Simulation summary

formula & case & functional & remark & result \\
\hline
Ru(acac)2(CO)$_{2}$* → Ru(acac)2(CO)* + CO* step on ruthenium (10$\bar{1}$5) bearing 10.6 adsorbed B atoms per nm² & 1.69 nm² cell, acac: acetylacetonate & RPBE//rev-vdW-DF2 & the surface itself rearranges; the search may have missed a lower arrangement of the layer; DFT didn't follow the whole path & activation barrier from the adsorbed reactant 0.74 eV; energy of the transition state relative to the gas-phase reactant 0.69 eV \\
reaction Co(tmeda)Cl2* → Co(CH3N(CH2)CH2CH2N(CH3)CH3)Cl2* + H* on Si-terminated CoSi2(111) precovered with 5.4 CH3 per nm² & 1.49 nm² cell, tmeda: tetramethylethylenediamine & rev-vdW-DF2 & this method missed its lab check on clean surfaces' barriers; the surface itself rearranges & activation barrier from the adsorbed reactant 1.41 eV; energy of the transition state less that on the clean surface, both relative to the gas 0.32 eV \\
reaction Hf(MeCp)* → Hf* + (MeCp)* on Hf/N-terminated HfN(100) & - & RPBE//rev-vdW-DF2 & DFT didn't follow the whole path & activation barrier from the adsorbed reactant 2.00 eV \\
splitting of surface-bound SiH$_{3}$Cl into adsorbed SiH$_{3}$ and one chlorine adatom on the silicon-terminated (112) face of tetragonal WSi$_{2}$ precovered with 12.9 oxygen atoms per square nanometer & A = 1.24 nm² & r2SCAN+rVV10//rev-vdW-DF2 & the same calculation in rev-vdW-DF2 missed its lab check on clean surfaces' barriers; the surface itself rearranges; it may split as it lands; may include a further rebuilding of the surface & activation barrier from the adsorbed reactant 1.61 eV \\